Calculated properties

gaseous CuCl(NH3), name: amminechlorocopper by ωB97M-V without VV10//ωB97X-D3(BJ) -> dipole moment μ 9.01 D